## Ni4Pt2Ga [P1]
r2SCAN results
average QTAIM atomic volume of Ni: 10.8 Å3
average QTAIM atomic volume of Pt: 16.7 Å3
average QTAIM atomic volume of Ga: 10.7 Å3

## AlNaAs2O7 [P21/c]
r2SCAN results
average QTAIM atomic volume of Na: 8.5 Å3
average QTAIM atomic volume of Al: 3.2 Å3
average QTAIM atomic volume of As: 7.3 Å3
average QTAIM atomic volume of O: 14.6 Å3

## rock salt calcium sulfide
r2SCAN results
average QTAIM atomic volume of Ca: 13.3 Å3
average QTAIM atomic volume of S: 32.9 Å3

## Sn2RbBrCl4 [I4/mcm]
r2SCAN+rVV10 results
average QTAIM atomic volume of Rb: 27.3 Å3
average QTAIM atomic volume of Sn: 23.0 Å3
average QTAIM atomic volume of Br: 29.4 Å3
average QTAIM atomic volume of Cl: 33.3 Å3

## In2NiSc5 [Pbam]
r2SCAN results
average QTAIM atomic volume of Sc: 13.7 Å3
average QTAIM atomic volume of Ni: 30.6 Å3
average QTAIM atomic volume of In: 36.4 Å3

## TlCsGeOSe2 [C2/m]
r2SCAN+rVV10 results
average QTAIM atomic volume of Cs: 38.0 Å3
average QTAIM atomic volume of Tl: 32.4 Å3
average QTAIM atomic volume of Ge: 12.5 Å3
average QTAIM atomic volume of O: 17.2 Å3
average QTAIM atomic volume of Se: 38.6 Å3

## AlRu2Sc [P4/mmm]
r2SCAN results
average QTAIM atomic volume of Sc: 9.2 Å3
average QTAIM atomic volume of Ru: 21.4 Å3
average QTAIM atomic volume of Al: 7.0 Å3

## TaFeSe2 [P21/c]
r2SCAN+rVV10 results
average QTAIM atomic volume of Fe: 11.6 Å3
average QTAIM atomic volume of Ta: 14.2 Å3
average QTAIM atomic volume of Se: 27.2 Å3

## ZnAu4 [I4/m]
r2SCAN results
average QTAIM atomic volume of Au: 18.2 Å3
average QTAIM atomic volume of Zn: 11.5 Å3

## Cu9Mg2La [P63/mmc]
r2SCAN results
average QTAIM atomic volume of La: 20.2 Å3
average QTAIM atomic volume of Mg: 6.5 Å3
average QTAIM atomic volume of Cu: 16.0 Å3

## ZnRuFe2N [P4/mmm]
r2SCAN results
average QTAIM atomic volume of Fe: 10.8 Å3
average QTAIM atomic volume of Ru: 15.6 Å3
average QTAIM atomic volume of Zn: 12.7 Å3
average QTAIM atomic volume of N: 7.9 Å3

## Rh4YBa [F-43m]
r2SCAN results
average QTAIM atomic volume of Ba: 20.9 Å3
average QTAIM atomic volume of Y: 15.1 Å3
average QTAIM atomic volume of Rh: 19.1 Å3

## GdAg3Br6 [C2]
r2SCAN+rVV10 results
average QTAIM atomic volume of Ag: 19.7 Å3
average QTAIM atomic volume of Gd: 16.9 Å3
average QTAIM atomic volume of Br: 33.6 Å3

## Ta4C3 [R3m]
r2SCAN results
average QTAIM atomic volume of Ta: 13.1 Å3
average QTAIM atomic volume of C: 11.2 Å3

## Ti2Zr3Si3 [P63/mcm]
r2SCAN results
average QTAIM atomic volume of Zr: 16.5 Å3
average QTAIM atomic volume of Ti: 11.1 Å3
average QTAIM atomic volume of Si: 22.8 Å3

## CoZr4P [P4/mcc]
r2SCAN results
average QTAIM atomic volume of Zr: 17.9 Å3
average QTAIM atomic volume of Co: 19.3 Å3
average QTAIM atomic volume of P: 20.6 Å3